Calculated properties

- hydroxylated (0001) surface of wurtzite ZnO with 5.6 bridging OH groups per nm², surface O atom (bonded to H and Zn, and to Hf of the adsorbate; donating an H bond to O; 0.6 Å above the adsorbate-free surface's top heavy atom) beside the adsorbed product of the step O-H* + Hf(NMe2)4 → O-Hf(NMe2)3* + HNMe2, coverage 0.92 per nm²: HSE06 ΔSCF on r2SCAN+rVV10 geometries (remark: its lab check passed, but had no case like this; the slab has an unscreened polarization field; the slab's own field lowers the top's lines by roughly 0.2 eV against the substrate's; the product may have lower forms) O 1s binding energy (referenced to the vacuum level of the adsorbate-free surface, calibrated to one measured line) 534.27 eV, O 1s relative binding energy (substrate line set to zero) 1.16 eV
- Ge4SeS3 [P-1], Br dopant on a S site (BrS), an ordered alloy, on the 2i site with 3 Ge neighbours at a mean 2.44 Å: DD-RSH-CAM nearest-neighbor Br-Ge distance (charge state +1) 2.67 Å, distance of the Br atom from the lattice site, charge +1 0.03 Å, nearest-neighbor Br-Ge distance (charge state -1) 2.69 Å, distance of the Br atom from the lattice site, charge -1 0.37 Å
- the gas-phase abstraction SiH(CH3)3 + CF3 → SiH(CH2)(CH3)2 + CHF3: CCSD(T)//ωB97X-D3(BJ) (remark: the same calculation in ωB97M-V missed its lab check on activation energies) H(TS) − H(separated reactants) at 298 K on the doublet (S = 1/2) surface 36.4 kJ/mol
- gas-phase dissociative electron attachment e⁻ + BMe2(tBu) → BMe(tBu) + CH3⁻: ωB97M-V//ωB97X-D3(BJ) (remark: not checked against measurements) thermochemical reaction threshold ΔE(0 K) 4.43 eV
- gaseous Sb(SH), name: (sulfanyl)antimony: binary-encounter-Bethe (BEB) theory on G0W0 levels//ωB97X-D3(BJ) (remark: not checked against measurements) energy of the electron-impact ionisation cross-section maximum 52 eV
- monoclinic HfO2, Ca–W complex (CaHf–WHf), charge -2, spin 1, about C1 symmetry, nucleus: W with 7 O at 1.97 to 2.21 Å, part of the defect and with the most spin: r2SCAN on HSE06 geometries (remark: transition-metal guests' couplings missed their lab check; the orbital term is left out, and may be large; the isotropic part lacks core polarization; in a test radical the isotropic part was over 25% off the all-electron value) axial part b of the tungsten-183 hyperfine interaction (A∥ = a_iso + 2b) 9.02 MHz
- Si2CN4 [Aea2], Mg on Si's site: DD-RSH-CAM nearest-neighbor Mg-N distance (charge state +1) 1.90 Å, distance of the Mg atom from the lattice site, charge +1 0.38 Å, nearest-neighbor Mg-N distance (charge state 0) 1.90 Å, distance of the Mg atom from the lattice site, charge 0 0.36 Å
- Sn-doped GaSb (F-43m, 6.25% of Ga sites substituted, 1.1×10²¹ cm⁻³), periodic array of neutral dopants, at the undoped r2SCAN+rVV10 lattice, no spin-orbit coupling: TASK on r2SCAN geometries (remark: the same calculation in HSE06 missed its lab check) calculated E_g(charged) − E_g(neutral) for the undoped host with as many extra electrons in jellium -0.013 eV
- freestanding (001)-oriented film of SnO2 in the α-PbO2 structure (Pbcn, 2 cation layers thick), indexed on a 4.7 × 5.7 × 5.2 Å cell, bare: r2SCAN+rVV10 (remark: not checked against measurements; the film left that phase as it relaxed, and what it became depends on the search) avg. cation Bader charge, cation layer no. 1 from surface, avg. of both faces 2.47 e
- zinc-blende GaP [F-43m], Au on Ga's site, charge -1, spin 1/2, about Cs symmetry, nucleus: Ga with 4 P at 2.35 to 2.38 Å, 5.87 Å from the atom with the most spin, mean of 2 alike: HSE06 hybrid DFT (remark: the isotropic part lacks core polarization) smallest-magnitude principal value of the ⁶⁹Ga hyperfine tensor 28.8 MHz, ⁶⁹Ga A-tensor eigenvalue of intermediate magnitude 30.1 MHz, ⁶⁹Ga A-tensor eigenvalue of largest magnitude 46.4 MHz
- B1 MgO with 4 substitutional Be on the Mg sublattice per 16-formula-unit supercell, one quasi-random cell, (001) film clamped to the lattice of VN, space group P1, pseudocubic axes a ≤ b: DFT-LDA (remark: not checked against measurements; the film keeps a shear from its dopants' order) a 4.035 Å, b-axis length 4.037 Å, lattice parameter c 4.197 Å
- monoclinic ZrO2 [P21/c], interstitial O, net spin 1 μB at charge -1 and 0 μB at charge -2: HSE06 hybrid DFT (remark: one charge is never the lowest (negative U); such energies were too low in their lab check) E_em^vert (e⁻ capture, initial q = -1) 1.34 eV, vertical excitation energy from the defect level to the CBM, initial charge state -2 4.75 eV
- β-Si3N4, vacancy–H complex (V_Si–H_i), net spin 0 μB at charge -1 and 1 μB at charge -2, in a metastable form at charge -2: r2SCAN meta-GGA (remark: one charge is never the lowest (negative U); such values missed their lab check) reorganization energy in charge state -2, from the optimized geometry of charge state -1 3.13 eV
- (2×1)-reconstructed Ge(100) surface with each dimer atom capped by a single H, etch step (*Ge)2(*GeH)GeCl + HF(g) → (*Ge)2GeClF + *GeH2 (HF breaking the Ge-Ge dimer bond), 1.28 nm² cell: r2SCAN+rVV10 (remark: not checked against measurements) E_ads of the reactant (negative if bound) -0.39 eV, E(product) − E(separated reactants) -0.45 eV
- cleavage of the Ga–As bond by HF in water for the Ga(OH)2(H2O)-AsH2 cluster model of GaAs, 1 further explicit water, etchant at 1 mol/L, a path on which the metal first binds the new group: DLPNO-CCSD(T)/CBS//B3LYP-D4 plus ωB97M-V/SMD solvation (remark: this method missed its lab check; includes the metal's uptake of water; the metal may hold too few waters) G(reactant complex) − G(separated reactants) at 25 °C 7.0 kJ/mol, free energy of TS1 with respect to the isolated reactants at 25 °C (Ga–F formation with 2 H transfers) 43.9 kJ/mol, Gibbs free energy of the first intermediate (bond intact, new non-water ligand on the metal) relative to the separated reactants at 25 °C -16.8 kJ/mol, free energy of the second transition state (3 hydrogen transfers) with respect to the isolated reactants at 25 °C 65.3 kJ/mol, ΔG(separated reactants → Int2) at 25 °C, with the bond still intact and a new ligand other than water on the metal 16.6 kJ/mol, free energy of the product complex with respect to the isolated reactants at 25 °C 0.0 kJ/mol
- α-cristobalite SiO2(101) with a single-silanol density of 4.9 nm⁻², band of the Hf-N stretch of N bonded to two C, Hf and Zn (mixed with the skeletal bend at N bonded to two C, Hf and Zn; skeletal bend at Zn bonded to N and three O; one mode per cell) at the reacting site after the step Zn-O-H* + Hf(NMe2)4 → Zn-O-Hf(NMe2)3* + HNMe2 (earlier: ZnMe2 binds at O-H and loses Me as CH4, then H2O replaces the grafted group's Me with OH, releasing CH4), 1.6 nm² cell: rev-vdW-DF2 (remark: such values missed their lab check in r2SCAN+rVV10; the product may have lower forms) ω_harm 480 cm^-1
- ZrSi2 [Cmcm], dissolved Pt, rich limits set by the pure elements or spontaneous vacancies, ignoring other compounds: optB86b-vdW on r2SCAN geometries (remark: not checked against measurements) Q_int (equilibrium, Zr-rich, from the most stable site) 4.07 eV, Q_int (equilibrium, Si-rich, from the most stable site) 3.06 eV
- a-In–Ga–Zn–O with cation ratio In:Ga:Zn = 2:1:2, O atom (bonded to 1 In and 2 Ga at 1.86 to 2.08 Å), defect-free, quenched sample 6: r2SCAN meta-GGA (remark: such values missed their lab check; a learned potential made the glass) ¹⁷O C_Q 5.57 MHz, asymmetry η_Q of the quadrupole coupling tensor 0.25
- Mn substituted for one Ti atom 4.2 Å below the TiN(100) surface: rev-vdW-DF2 height h of Mn above the top atoms of the bare surface -4.30 Å, off-site displacement of Mn 0.06 Å, closest manganese–nitrogen contact distance 2.10 Å, closest manganese–titanium contact distance 2.96 Å, net Bader charge of Mn 1.23 e, magnetic moment change of the slab 3.8 μB
- breakdown of CH3N(C)CH2CN(CH)CH3 already adsorbed on cobalt (0001) into CH3N(C)CH2CNCH3* and CH*: optB88-vdW//rev-vdW-DF2 (remark: not checked against measurements) ΔE of reaction with adsorbates at infinite separation -0.82 eV
- reaction Ti(cyclo[CCHCHCHCHCH])* → Ti* + cyclo[CCHCHCHCHCH]* on Si/Ti-terminated C54-TiSi2(131) (axes a < b < c): optB88-vdW//rev-vdW-DF2 (remark: this method puts whole depositions too far uphill) ΔE of reaction with adsorbates at infinite separation 0.66 eV
- vitreous LaAlO3, reaction La-O + H2 → La-H + H-O of one molecule with one La-O bond, at one 2.68 Å bond picked as typical, with the attacked La bonded to 6 O, and the leaving O to 1 Al and 3 La at angles of 92°, 100° and 141° to the bond, with the molecule beside it, before it reacts: r2SCAN+rVV10 (remark: a learned potential made the glass; other bonds change too) separation between the La under attack and the departing O 2.63 Å, La(attacked)–H(attacking, from the molecule) distance 2.58 Å, interatomic distance between the reacting molecule's attacking H and the migrating H 0.75 Å, distance between the leaving O and the transferred H 3.30 Å
- (2×1)-reconstructed Si(100) surface with each dimer atom capped by one Br, C atom (in CH3; bonded to 3 H, and to Si of the surface) of reacted InMe3 (split into C2H6BrIn (with Br from the slab, with no bond to the surface) and CH3 (on Si)), coverage 0.85 per nm²: r2SCAN+rVV10 (remark: other products may be lower) r(C-H) 1.09 Å, carbon–silicon bond distance to the surface 1.87 Å, height above the topmost non-hydrogen atom of the adsorbate-free surface -0.2 Å
- ZrO2 on Al2O3 (both amorphous), O atom (bonded to 1 Al at 1.86 Å and 2 Zr at 2.09 to 2.14 Å; 2.3 Å from the defect's centre; 0.1 Å into the amorphous ZrO2 from the interface) at an O vacancy (charge +2; 1.8 Å into the amorphous ZrO2 from the interface) in a stack: PBEsol ΔSCF on HSE06 geometries (remark: atoms' shifts narrowly missed their lab check; one small model of the interface; includes a wider rearrangement of the stack) O 1s core-level shift (CLS) referenced to the same atom in the defect-free cell 0.75 eV, O 1s chemical shift due to initial-state effects, relative to the same atom in the defect-free system 0.80 eV, final-state contribution to the O 1s core-level shift relative to the same atom without the defect -0.05 eV